Relaxed structures from a DFT study of Au on Ga's site in GaAs (F-43m)

They can include metastable forms and reference structures, such as a clean host or a free molecule. Learned potentials proposed many of the starting structures, and made any amorphous part.

A periodic cell (As128AuGa127, charge -1, net moment 1 μB), relaxed in DD-r2SCAN (8.6% exact exchange):
256
Lattice="-11.3151 11.3151 11.3151 11.3151 -11.3151 11.3151 11.3151 11.3151 -11.3151" pbc="T T T"
As 9.841 12.692 -9.84
Ga 11.347 8.529 -8.492
Ga 8.44 11.336 -8.44
As 7.074 7.081 -7.074
As 12.731 7.077 -7.064
As 9.894 9.907 -7.069
As 7.027 12.736 -7.028
Ga 5.662 5.662 -5.663
Ga 11.32 5.662 -5.655
Ga 8.49 8.494 -5.657
Ga 5.629 11.318 -5.629
Ga 8.476 14.147 -5.649
As 7.08 4.248 -4.249
As 12.729 4.242 -4.241
As 4.243 7.069 -4.243
As 9.902 7.075 -4.242
As 7.066 9.9 -4.238
As 4.221 12.735 -4.222
As 9.897 12.729 -4.241
Ga 11.315 2.827 -2.829
Ga 2.831 5.644 -2.832
Ga 8.49 5.66 -2.83
Ga 14.145 5.655 -2.824
Ga 5.655 8.484 -2.827
Ga 11.317 8.489 -2.829
Ga 2.815 11.315 -2.815
Ga 8.481 11.318 -2.828
Ga 5.646 14.153 -2.82
Ga 2.813 17.005 -2.813
As 4.251 4.238 -1.416
As 9.901 4.242 -1.414
As 15.556 4.24 -1.413
As 1.412 7.053 -1.412
As 7.074 7.072 -1.414
As 12.729 7.073 -1.413
As 4.236 9.896 -1.411
As 9.899 9.903 -1.414
As 1.407 12.737 -1.408
As 7.065 12.732 -1.412
As 4.234 15.574 -1.411
As 1.405 18.434 -1.406
Au -0.002 0 0
Ga 5.655 0 0
Ga 11.315 0 0
Ga 16.974 0 0
Ga 2.823 2.786 -0.032
Ga 8.486 2.826 -0.002
Ga 14.144 2.826 0.002
Ga 19.806 2.786 0.033
Ga -0.001 5.623 0
Ga 5.659 5.653 -0.006
Ga 11.315 5.657 0
Ga 16.97 5.653 0.006
Ga 2.823 8.473 -0.002
Ga 8.485 8.488 -0.001
Ga -0.001 11.315 0
Ga 5.65 11.315 0
Ga 8.485 14.142 0.001
Ga 2.823 14.157 0.003
Ga -0.001 17.007 0
As 7.073 -1.414 1.418
As 12.729 -1.412 1.416
As 18.384 -1.408 1.421
As 4.245 1.408 1.421
As 9.9 1.412 1.416
As 15.556 1.414 1.418
As 1.405 4.195 1.406
As 7.073 4.24 1.413
As 12.728 4.242 1.415
As 18.377 4.239 1.417
As -1.413 7.053 1.413
As 4.234 7.055 1.411
As 9.9 7.073 1.414
As 15.555 7.072 1.415
As 1.407 9.893 1.408
As 7.065 9.898 1.413
As -1.409 12.737 1.408
As 4.236 12.734 1.412
As 9.899 12.727 1.415
As 1.412 15.577 1.413
As -1.406 18.434 1.406
As 1.474 -1.376 1.473
Ga 5.665 -2.833 2.838
Ga 11.315 -2.827 2.829
Ga 16.972 -2.821 2.824
Ga 8.486 -0.003 2.834
Ga 14.143 0.003 2.834
Ga -0.034 2.787 2.825
Ga 5.657 2.821 2.825
Ga 11.314 2.827 2.829
Ga 16.964 2.832 2.839
Ga -2.833 5.644 2.832
Ga 2.813 5.625 2.814
Ga 8.484 5.655 2.825
Ga 14.139 5.66 2.83
Ga -0.003 8.473 2.824
Ga 5.646 8.476 2.821
Ga 11.312 8.489 2.829
Ga -2.816 11.315 2.816
Ga 2.815 11.315 2.816
Ga 8.481 11.312 2.829
Ga 5.655 14.145 2.827
Ga 0.002 14.157 2.824
Ga -2.814 17.005 2.814
Ga 2.831 16.985 2.832
Ga 2.874 -0.02 2.875
As 7.08 -4.249 4.25
As 12.729 -4.243 4.241
As 15.553 -1.415 4.249
As 1.42 1.408 4.246
As 7.076 1.414 4.249
As 4.24 4.234 4.241
As 9.9 4.242 4.241
As 15.549 4.248 4.25
As -4.244 7.069 4.244
As 1.41 7.055 4.235
As 7.065 7.066 4.235
As 12.727 7.074 4.242
As -1.412 9.896 4.237
As 4.221 9.895 4.222
As 9.897 9.901 4.242
As -4.223 12.735 4.222
As 1.411 12.734 4.237
As 7.066 12.729 4.239
As -1.412 15.575 4.235
As 4.243 15.561 4.244
As 4.286 -1.421 4.287
As 9.902 -1.418 4.25
As 12.727 1.417 4.25
As -1.417 4.239 4.253
Ga 2.82 8.476 5.647
Ga 8.476 8.482 5.65
Ga -5.63 11.318 5.63
Ga 5.629 11.312 5.63
Ga -2.821 14.153 5.647
Ga 5.662 -5.663 5.663
Ga 2.838 -2.833 5.665
Ga 8.494 -2.839 5.669
Ga 14.142 -2.831 5.66
Ga -0.001 0 5.655
Ga 5.685 -0.003 5.685
Ga 11.315 0 5.664
Ga 2.824 2.821 5.658
Ga 8.487 2.83 5.66
Ga 14.135 2.838 5.669
Ga -5.664 5.662 5.663
Ga -0.007 5.653 5.66
Ga 5.651 5.652 5.652
Ga 11.308 5.661 5.655
Ga -2.828 8.484 5.656
Ga -0.001 11.315 5.651
Ga 2.827 14.145 5.656
Ga 8.49 14.136 5.658
As 7.027 9.893 7.028
As -7.029 12.736 7.028
As 9.903 -4.26 7.081
As 4.249 -4.249 7.081
As 1.417 -1.414 7.074
As 7.092 -1.42 7.093
As 12.726 -1.419 7.078
As 4.248 1.414 7.077
As 9.903 1.419 7.078
As -4.25 4.248 7.081
As 1.412 4.24 7.074
As 7.071 4.245 7.072
As 12.725 4.259 7.081
As -7.075 7.081 7.074
As -1.415 7.073 7.075
As 4.234 7.066 7.066
As 9.898 7.076 7.063
As -4.239 9.901 7.066
As 1.412 9.898 7.066
As -1.413 12.732 7.065
As 4.238 12.729 7.067
As 9.894 12.722 7.07
As 7.074 15.549 7.075
Ga -8.441 11.335 8.441
Ga 8.44 11.294 8.441
Ga 8.501 -5.69 8.502
Ga 5.668 -2.839 8.495
Ga 11.317 -2.842 8.492
Ga 2.833 -0.003 8.487
Ga 8.499 0 8.5
Ga -0.003 2.826 8.486
Ga 5.659 2.83 8.488
Ga 11.312 2.842 8.492
Ga -2.831 5.66 8.491
Ga 2.824 5.654 8.485
Ga 8.482 5.67 8.483
Ga -5.658 8.493 8.491
Ga -0.001 8.488 8.486
Ga 5.649 8.482 8.477
Ga 11.282 8.527 8.491
Ga -2.829 11.318 8.482
Ga 2.828 11.312 8.482
Ga -5.65 14.147 8.477
Ga 5.657 14.136 8.491
As 9.841 9.938 9.84
As -9.841 12.69 9.842
As 9.909 -7.12 9.91
As 7.08 -4.26 9.904
As 4.249 -1.418 9.903
As 9.907 -1.422 9.907
As 1.415 1.412 9.901
As 7.078 1.419 9.904
As -1.415 4.242 9.902
As 4.24 4.242 9.901
As 9.902 4.261 9.903
As -4.242 7.075 9.903
As 1.413 7.073 9.901
As 7.063 7.076 9.899
As -7.07 9.907 9.894
As -1.415 9.903 9.9
As 4.241 9.901 9.898
As -4.242 12.729 9.898
As 1.414 12.727 9.9
As 7.069 12.722 9.895
Ga 2.828 -2.827 11.316
Ga 8.491 -2.842 11.318
Ga -0.001 0 11.315
Ga 5.664 0 11.315
Ga 2.829 2.827 11.314
Ga 8.491 2.842 11.313
Ga -5.656 5.662 11.321
Ga -0.001 5.657 11.315
Ga 5.655 5.662 11.309
Ga -8.492 8.528 11.347
Ga -2.829 8.489 11.317
Ga 2.828 8.489 11.313
Ga 8.491 8.528 11.282
As 1.415 -1.412 12.73
As 7.078 -1.419 12.727
As 4.249 1.417 12.728
As -4.241 4.242 12.73
As 1.414 4.242 12.729
As 7.08 4.259 12.726
As -7.064 7.076 12.732
As -1.414 7.072 12.73
As 4.241 7.075 12.728
Ga 5.659 -2.831 14.142
Ga 2.833 0.003 14.144
Ga 0.001 2.826 14.144
Ga 5.668 2.838 14.136
Ga -2.825 5.654 14.146
Ga 2.83 5.66 14.14
As 4.249 4.248 15.55
As 4.248 -1.415 15.554
As 1.417 1.414 15.557
As -1.413 4.24 15.557
Ga 2.824 -2.822 16.973
Ga -0.001 0 16.975
Ga 2.837 2.832 16.965
Ga 0.005 5.653 16.971
As 1.42 -1.408 18.384
As 1.416 4.238 18.379
Ga 0.031 2.786 19.808

A periodic cell (As128AuGa127, charge -2), relaxed in DD-r2SCAN (8.6% exact exchange):
256
Lattice="-11.3151 11.3151 11.3151 11.3151 -11.3151 11.3151 11.3151 11.3151 -11.3151" pbc="T T T"
As 12.72 9.9 -9.9
Ga 11.314 8.477 -8.476
As 12.736 7.066 -7.065
As 7.075 7.049 -7.049
As 9.923 9.897 -7.049
Ga 8.495 8.477 -5.658
Ga 8.469 14.127 -5.676
Ga 5.667 5.646 -5.645
Ga 11.324 5.648 -5.648
As 7.072 9.9 -4.252
As 7.074 4.23 -4.23
As 12.736 4.235 -4.235
As 9.906 7.065 -4.235
As 15.56 7.065 -4.239
As 9.896 12.726 -4.249
As 7.068 15.555 -4.249
Ga 5.658 2.821 -2.821
Ga 11.334 2.812 -2.812
Ga 17.024 2.822 -2.822
Ga 14.159 5.638 -2.812
Ga 2.834 5.664 -2.834
Ga 8.491 5.65 -2.822
Ga 5.661 8.488 -2.836
Ga 11.321 8.48 -2.822
Ga 8.484 11.311 -2.836
Ga 5.652 14.142 -2.836
Ga 2.822 16.98 -2.822
As 7.076 1.41 -1.41
As 12.754 1.409 -1.409
As 18.409 1.437 -1.437
As 4.241 4.243 -1.414
As 9.906 4.24 -1.411
As 15.563 4.218 -1.409
As 1.426 7.085 -1.417
As 7.071 7.072 -1.415
As 12.732 7.065 -1.411
As 4.246 9.905 -1.418
As 9.9 9.9 -1.415
As 1.414 12.73 -1.415
As 7.067 12.725 -1.418
As 4.242 15.558 -1.415
Ga 19.794 2.822 -0.052
Ga 5.657 0 0.001
Ga 11.337 0 0
Au 16.973 0.002 0.001
Ga 22.606 0 0.001
Ga 2.82 2.827 -0.004
Ga 8.493 2.827 0.005
Ga 16.972 5.634 0.001
Ga 0.011 5.669 -0.01
Ga 5.657 5.657 0
Ga 11.302 5.669 0.011
Ga 2.835 8.494 -0.001
Ga 8.478 8.494 0.002
Ga 14.144 8.479 0.005
Ga -0.001 11.315 0
Ga 5.657 11.315 0
Ga 2.835 14.136 0.002
Ga 8.478 14.136 -0.001
Ga 0.011 16.961 0.011
Ga 2.82 19.803 0.005
Ga 14.15 2.822 0.053
As 7.076 -1.41 1.411
As 12.754 -1.409 1.409
As 18.408 -1.437 1.437
As 4.238 1.41 1.411
As 9.909 1.415 1.415
As 15.535 1.437 1.438
As 21.19 1.409 1.41
As 1.407 4.24 1.412
As 7.072 4.243 1.415
As 18.381 4.218 1.41
As 12.706 4.266 1.419
As 4.242 7.072 1.416
As 9.887 7.085 1.418
As 15.557 7.063 1.416
As 1.414 9.9 1.416
As 7.067 9.905 1.419
As -1.416 12.73 1.415
As 4.246 12.725 1.419
As 1.426 15.545 1.418
As -1.393 18.364 1.419
Ga 5.658 -2.821 2.822
Ga 11.334 -2.812 2.813
Ga 17.024 -2.822 2.823
Ga 19.794 -0.053 2.823
Ga 2.82 -0.004 2.828
Ga 8.493 0.004 2.828
Ga 14.15 0.052 2.823
Ga -0.02 2.812 2.813
Ga 5.655 2.821 2.822
Ga 11.315 2.838 2.838
Ga 16.919 2.822 2.823
Ga 2.822 5.65 2.823
Ga 8.479 5.664 2.835
Ga 14.134 5.657 2.839
Ga -0.008 8.48 2.823
Ga 5.652 8.488 2.837
Ga 11.307 8.492 2.835
Ga 2.829 11.311 2.837
Ga 8.484 11.319 2.837
Ga 0.006 14.138 2.835
Ga 5.661 14.142 2.837
Ga -2.82 16.973 2.839
Ga 2.834 16.966 2.835
As 7.074 -4.23 4.231
As 12.736 -4.235 4.236
As 4.241 -1.415 4.243
As 9.906 -1.411 4.24
As 15.563 -1.409 4.219
As 1.407 1.411 4.24
As 7.072 1.415 4.243
As 18.381 1.409 4.219
As -1.423 4.235 4.236
As 4.239 4.23 4.231
As 9.892 4.249 4.25
As 1.407 7.065 4.236
As -1.428 9.898 4.231
As -4.244 12.73 4.243
As 12.706 1.418 4.266
As 15.554 4.266 4.266
As 7.068 7.075 4.25
As 12.722 7.079 4.25
As 4.242 9.9 4.253
As 9.896 9.904 4.25
As 1.417 12.726 4.25
As 7.071 12.73 4.253
As -1.409 15.551 4.25
As 4.245 15.555 4.25
Ga 5.668 -5.646 5.646
Ga 11.324 -5.648 5.649
Ga 14.159 -2.812 5.639
Ga 16.972 0 5.635
Ga -0.01 5.648 5.649
Ga 5.646 5.646 5.646
Ga -0.013 11.304 5.646
Ga 2.834 -2.835 5.665
Ga 8.492 -2.823 5.651
Ga 0.011 -0.011 5.67
Ga 5.657 0 5.658
Ga 11.302 0.011 5.67
Ga 2.822 2.823 5.651
Ga 8.48 2.835 5.665
Ga 14.134 2.838 5.658
Ga -5.669 5.669 5.67
Ga 11.305 5.667 5.667
Ga -2.836 8.48 5.651
Ga 2.818 8.477 5.658
Ga 8.469 8.503 5.677
Ga -5.658 11.315 5.658
Ga 5.657 11.315 5.681
Ga -2.824 14.138 5.665
Ga 2.844 14.127 5.678
As 7.075 -7.049 7.05
As 4.238 7.049 7.05
As 1.391 9.897 7.05
As 12.736 -7.066 7.066
As 9.906 -4.236 7.066
As 15.56 -4.24 7.066
As 1.426 -1.417 7.085
As 7.071 -1.416 7.073
As 12.732 -1.411 7.066
As 4.242 1.415 7.073
As 9.887 1.417 7.085
As 15.557 1.415 7.064
As 1.407 4.235 7.066
As 7.068 4.249 7.076
As 12.722 4.249 7.08
As -7.076 7.085 7.085
As -1.423 7.065 7.066
As 9.892 7.08 7.08
As -4.243 9.9 7.073
As 7.066 9.906 7.097
As 12.722 9.904 7.076
As -7.074 12.73 7.073
As -1.409 12.726 7.076
As 4.247 12.724 7.097
Ga 11.314 -8.477 8.478
Ga 8.495 -5.658 8.478
Ga 5.661 -2.836 8.488
Ga 11.321 -2.823 8.481
Ga 2.835 -0.002 8.495
Ga 8.478 0.002 8.494
Ga 14.144 0.004 8.479
Ga -0.008 2.823 8.481
Ga 5.652 2.836 8.488
Ga 11.307 2.835 8.493
Ga -2.836 5.65 8.481
Ga 2.819 5.658 8.477
Ga 8.469 5.677 8.503
Ga -5.66 8.494 8.494
Ga 0 8.477 8.477
Ga 5.604 8.493 8.493
Ga 11.295 8.503 8.503
Ga -2.822 11.311 8.488
Ga 2.835 11.262 8.493
Ga 8.479 11.367 8.494
As 12.72 -9.9 9.901
As 9.922 -7.049 9.898
As 7.072 -4.252 9.901
As 4.246 -1.419 9.905
As 9.9 -1.416 9.901
As 1.414 1.415 9.901
As 7.067 1.419 9.905
As -1.428 4.23 9.898
As 9.896 4.25 9.904
As 4.242 4.252 9.901
As 1.391 7.049 9.897
As -4.243 7.072 9.901
As 7.066 7.097 9.906
As 12.722 7.075 9.904
As -7.077 9.905 9.905
As -1.406 9.9 9.901
As 4.221 9.879 9.88
As 9.875 9.906 9.907
Ga 8.484 -2.836 11.311
Ga -0.001 0 11.316
Ga 5.657 0 11.316
Ga 2.829 2.836 11.311
Ga 8.484 2.836 11.32
Ga -0.013 5.646 11.305
Ga -5.658 5.658 11.316
Ga 5.657 5.681 11.316
Ga -2.822 8.488 11.311
Ga 2.835 8.493 11.263
Ga 8.479 8.493 11.368
As 9.896 -4.25 12.727
As 1.414 -1.416 12.73
As 7.067 -1.419 12.726
As -1.416 1.415 12.731
As 4.246 1.419 12.726
As -4.244 4.243 12.731
As 1.417 4.249 12.727
As 7.072 4.252 12.73
As -7.074 7.072 12.73
As -1.409 7.075 12.727
As 4.247 7.097 12.725
Ga 8.469 -5.677 14.128
Ga 5.652 -2.836 14.143
Ga 2.835 0.002 14.137
Ga 8.478 -0.002 14.137
Ga 0.006 2.835 14.138
Ga 5.661 2.836 14.143
Ga -2.824 5.664 14.138
Ga 2.844 5.677 14.128
As 1.426 1.417 15.546
As 7.068 -4.25 15.555
As 4.242 -1.416 15.559
As -1.409 4.249 15.551
As 4.245 4.249 15.555
Ga 2.822 -2.823 16.98
Ga 0.011 0.011 16.961
Ga -2.82 2.838 16.974
Ga 2.834 2.835 16.966
As -1.393 1.418 18.365
Ga 2.82 0.004 19.803

A periodic cell (As128AuGa127, net moment 2 μB), relaxed in r2SCAN:
256
Lattice="-11.3357 11.3357 11.3357 11.3357 -11.3357 11.3357 11.3357 11.3357 -11.3357" pbc="T T T"
Ga 11.364 8.514 -8.497
Ga 8.504 11.332 -8.504
As 7.087 7.09 -7.087
As 12.76 7.078 -7.071
As 9.925 9.92 -7.086
As 7.081 12.754 -7.081
Ga 5.669 5.669 -5.669
Ga 11.336 5.665 -5.662
Ga 8.504 8.505 -5.669
Ga 5.664 11.333 -5.664
As 7.086 4.252 -4.253
As 4.25 7.082 -4.25
As 9.918 7.086 -4.25
As 12.752 4.248 -4.247
As 7.084 9.918 -4.25
As 4.248 12.756 -4.248
Ga 5.669 2.833 -2.834
Ga 11.334 2.832 -2.832
Ga 2.832 5.661 -2.832
Ga 8.502 5.669 -2.833
Ga 14.168 5.667 -2.83
Ga 5.666 8.501 -2.833
Ga 11.336 8.503 -2.834
Ga 2.831 11.336 -2.831
Ga 8.498 11.337 -2.833
Ga 5.663 14.174 -2.831
Ga 2.823 17.024 -2.823
As 1.428 1.43 -1.428
As 7.086 1.416 -1.417
As 12.752 1.415 -1.416
As 4.255 4.249 -1.417
As 15.583 4.249 -1.416
As 9.919 4.251 -1.417
As 1.416 7.078 -1.416
As 7.085 7.085 -1.417
As 12.752 7.086 -1.416
As 4.248 9.918 -1.417
As 9.917 9.919 -1.417
As 1.416 12.757 -1.416
As 7.081 12.755 -1.416
As 4.245 15.597 -1.416
As 1.407 18.453 -1.407
Ga 5.668 0.001 0.004
Ga 11.335 -0.001 0
Ga 17.002 0.001 -0.004
Ga 2.834 2.819 0.005
Ga 8.502 2.833 -0.001
Ga 14.168 2.833 0.002
Ga 19.836 2.818 -0.005
Ga -0.001 5.656 0
Ga 5.669 5.667 0.002
Ga 11.335 5.669 0
Ga 17.001 5.667 -0.001
Ga 2.831 8.498 -0.002
Ga 8.501 8.503 0.001
Ga -0.001 11.337 0
Ga 5.664 11.337 0
Ga 2.831 14.177 0
Ga -0.001 17.02 0
Au -0.001 22.56 0
As 7.086 -1.418 1.42
As 12.752 -1.416 1.419
As -1.429 1.43 1.429
As 4.256 1.413 1.43
As 9.918 1.415 1.417
As 15.584 1.416 1.418
As 1.418 4.242 1.418
As 7.087 4.249 1.416
As 18.416 4.249 1.417
As 12.751 4.251 1.417
As -1.417 7.078 1.416
As 4.247 7.081 1.414
As 9.919 7.086 1.416
As 1.41 9.916 1.411
As 7.081 9.919 1.415
As -1.417 12.757 1.416
As 4.246 12.756 1.414
As 1.415 15.596 1.416
As -1.408 18.453 1.408
As 1.497 -1.4 1.497
Ga 5.677 -2.838 2.843
Ga 11.334 -2.833 2.835
Ga 17.004 -2.83 2.831
Ga 8.502 -0.001 2.837
Ga 14.168 0.002 2.837
Ga 0.004 2.819 2.835
Ga 5.673 2.833 2.836
Ga 11.336 2.832 2.832
Ga 17.001 2.833 2.834
Ga -2.833 5.661 2.833
Ga 2.832 5.662 2.833
Ga 8.502 5.667 2.831
Ga 14.168 5.669 2.834
Ga -0.003 8.498 2.832
Ga 5.662 8.5 2.828
Ga 11.335 8.503 2.834
Ga -2.832 11.336 2.832
Ga 2.821 11.338 2.822
Ga 8.499 11.335 2.833
Ga 0 14.177 2.832
Ga 5.666 14.17 2.831
Ga -2.824 17.024 2.824
Ga 2.837 17.005 2.838
Ga 2.891 -0.016 2.892
As 9.918 4.248 4.247
As 1.413 7.081 4.248
As 7.079 7.08 4.242
As -1.417 9.918 4.249
As 4.229 9.916 4.23
As 9.916 9.918 4.249
As -4.249 12.756 4.249
As 1.413 12.756 4.247
As 7.079 12.752 4.246
As -1.417 15.597 4.246
As 7.093 -4.256 4.257
As 12.753 -4.25 4.251
As 4.298 -1.426 4.299
As 9.92 -1.417 4.254
As 15.585 -1.417 4.252
As 1.429 1.413 4.257
As 7.09 1.417 4.256
As 12.752 1.419 4.255
As -1.417 4.249 4.255
As 4.251 4.248 4.251
As 15.584 4.252 4.253
As -4.251 7.082 4.251
As 12.752 7.086 4.251
As 4.252 15.585 4.253
Ga 5.637 11.336 5.638
Ga 5.669 -5.67 5.67
Ga 2.842 -2.838 5.678
Ga 8.507 -2.836 5.673
Ga 14.168 -2.835 5.67
Ga 0.003 0.001 5.669
Ga 5.697 0 5.698
Ga 11.335 0.002 5.671
Ga -2.834 2.833 5.67
Ga 2.835 2.833 5.673
Ga 8.504 2.834 5.669
Ga 14.167 2.839 5.673
Ga -5.67 5.669 5.67
Ga 0.001 5.667 5.67
Ga 5.665 5.666 5.666
Ga 11.334 5.665 5.662
Ga -2.833 8.501 5.667
Ga 2.828 8.5 5.663
Ga 8.492 8.498 5.658
Ga -5.665 11.333 5.665
Ga -0.001 11.337 5.665
Ga 11.331 11.337 5.668
Ga -2.832 14.174 5.663
Ga 2.83 14.17 5.667
Ga 8.499 14.169 5.663
As 7.036 9.909 7.037
As 4.256 -4.256 7.094
As 9.921 -4.255 7.088
As 1.419 -1.418 7.087
As 7.105 -1.42 7.106
As 12.752 -1.417 7.087
As -1.418 1.416 7.087
As 4.256 1.417 7.09
As 9.921 1.42 7.089
As 1.415 4.249 7.088
As 7.083 4.249 7.083
As -4.253 4.252 7.087
As 12.752 4.261 7.09
As -7.088 7.09 7.087
As -1.418 7.085 7.086
As 4.241 7.08 7.08
As 9.91 7.078 7.071
As -4.251 9.918 7.084
As 1.414 9.919 7.082
As 12.745 9.92 7.087
As 9.906 12.748 7.079
As -7.082 12.754 7.081
As -1.417 12.755 7.082
As 4.245 12.752 7.08
As 7.084 15.583 7.085
Ga 8.443 11.319 8.444
Ga 8.502 -5.674 8.503
Ga 5.672 -2.836 8.508
Ga 11.337 -2.838 8.504
Ga 2.836 -0.001 8.503
Ga 8.513 0.002 8.514
Ga -0.002 2.833 8.503
Ga 5.668 2.835 8.505
Ga 11.335 2.841 8.504
Ga -2.834 5.669 8.503
Ga 2.83 5.667 8.503
Ga 8.497 5.669 8.498
Ga -5.67 8.505 8.505
Ga 0 8.503 8.502
Ga 5.657 8.498 8.493
Ga 11.306 8.514 8.498
Ga -8.505 11.332 8.504
Ga -2.833 11.337 8.499
Ga 2.832 11.335 8.5
Ga 5.662 14.169 8.5
As 9.838 9.935 9.839
As 9.917 -7.094 9.918
As 7.087 -4.255 9.922
As 4.253 -1.417 9.921
As 9.924 -1.42 9.925
As 1.416 1.415 9.919
As 7.088 1.42 9.922
As 4.246 4.248 9.919
As -1.418 4.251 9.92
As 9.919 4.26 9.92
As -4.251 7.086 9.919
As 1.416 7.086 9.919
As 7.071 7.078 9.911
As -7.087 9.92 9.926
As -1.418 9.919 9.918
As 4.248 9.918 9.916
As 7.078 12.748 9.907
Ga 2.834 -2.833 11.335
Ga 8.503 -2.838 11.338
Ga -0.001 -0.001 11.336
Ga 5.67 0.002 11.336
Ga -2.833 2.832 11.335
Ga 2.832 2.832 11.336
Ga 8.504 2.841 11.336
Ga -5.662 5.665 11.337
Ga -0.001 5.669 11.336
Ga 5.661 5.665 11.335
Ga -2.834 8.503 11.336
Ga 2.833 8.503 11.335
Ga 8.497 8.514 11.306
Ga -8.498 8.514 11.365
As 7.086 9.92 12.746
As 4.25 -4.25 12.753
As 1.418 -1.416 12.753
As 7.086 -1.417 12.753
As -1.417 1.415 12.753
As 4.254 1.42 12.752
As -4.247 4.248 12.753
As 1.417 4.251 12.752
As 7.089 4.261 12.753
As -7.072 7.078 12.761
As -1.417 7.086 12.752
As 4.25 7.086 12.753
Ga 5.669 -2.835 14.169
Ga 2.836 0.002 14.169
Ga 0.001 2.833 14.169
Ga 5.672 2.839 14.167
Ga -2.831 5.667 14.169
Ga 2.833 5.669 14.169
As 4.251 -1.417 15.586
As 1.417 1.416 15.585
As -1.416 4.249 15.584
As 4.252 4.252 15.585
Ga 2.83 -2.83 17.005
Ga 2.833 2.833 17.002
Ga -0.002 5.667 17.002
As 1.416 4.249 18.417
Ga -0.006 2.818 19.837
